DFT results

We ran rev-vdW-DF2 on gaseous FeC8H28N2Si4, the monomer of Fe2(C4H14NSi2)4 (C4H14NSi2 has SMILES C[SiH](C)[N-][SiH](C)C) (from the crystal with space group P-1, 1 formula unit per primitive cell) (remark: the crystal's bond lengths may be wrong, to judge by measurements) and found that its permanent dipole moment is 1.11 D.
We ran r2SCAN on an In atom (bonded to 6 O; 3.45 Å from the defect) at interstitial H (charge +1; as a hydroxyl; nearest metals In at 2.4 Å, Ga at 2.6 Å, In at 2.7 Å, In at 2.9 Å and Ga at 3.2 Å) in amorphous In-Ga-O with In:Ga = 3:1 (remark: not checked against measurements; a learned potential made the glass; without the cell's charged background, about 0.2 eV higher per unit of positive charge; with the core hole its sign may differ) and found that its ΔE_B(In 1s, initial state) with respect to the pristine-film In average is 0.32 eV and its ΔE_B(In 1s, initial state) with respect to the same site in the defect-free cell is 0.16 eV.
When the reaction IrFCl(g) + e⁻ → IrF⁻(g) + Cl(g) is calculated with r2SCAN-D4//ωB97X-D3(BJ) (remark: not checked against measurements), the 0 K thermochemical threshold energy is 2.49 eV.
We ran PBE0-D3(BJ) on gaseous Li(OMe) and found that its permanent dipole moment is 5.28 D, its highest occupied molecular orbital (HOMO) energy is -5.67 eV, its calculated E_gap (HOMO-LUMO) is 4.67 eV, its E_ZPE is 108.2 kJ mol⁻¹, its standard entropy S° at 298 K is 252 J/(mol K) and its calculated harmonic wavenumber of the strongest IR absorption band is 1283 cm^-1.
When the oxidative attack of peracetic acid on the Si–Ge bond of SiH2(OH)–GeH3 (a cluster mimicking SiGe) in aqueous medium (3 additional explicit water molecules, 1 M etchant, stepwise oxidation) is calculated with LC-ωPBE-D3(BJ)/SMD//B3LYP-D4 (remark: this method missed its lab check; in ωB97M-V/SMD it lies below a neighboring minimum, so is no barrier from that side), the free energy at 25 °C of the second activated complex (2 hydrogen transfers) relative to the sum of the individual reactant free energies is 61.9 kJ mol⁻¹.
When [Mg(OH)2(H2O)4] dissolved in water (singlet octahedral complex) is calculated with ωB97M-V/SMD//B3LYP-D4 with 12 explicit outer waters, the mean total intrinsic atomic orbital (IAO) charge of the outer-shell waters is -0.20 e.
We ran r2SCAN+rVV10 on adsorbed Ru cluster of size n = 2 on Ir(111) (lowest-energy structure lying parallel to the surface) and found that its closest Ru···Ru contact within the cluster is 2.37 Å, its nearest-neighbour distance to surface Ir is 2.44 Å, its sum of the Bader charges of the cluster atoms is 0.45 e, its net Hirshfeld spin moment of the cluster is 3.0 μ_B and its adhesion energy of the cluster to the support, without cluster relaxation energy (positive = attractive) is 7.55 eV.
We ran RPBE on Sn at the coincidence interface of Mo(110) with Al-terminated α-Al2O3(0001) (one solute atom per 0.77 nm², matched at 11:4 surface cells, rotated by 7.1°, Al2O3 strained by 2.4% and -3.9%) (remark: not checked against measurements; an idealized interface, with no sites tried inside the Al2O3; the cell's two interfaces act on each other across the thin layer) and found that its E_seg at the most favorable segregation site, relative to a substitutional site in bulk Mo (negative if bound) is -1.13 eV.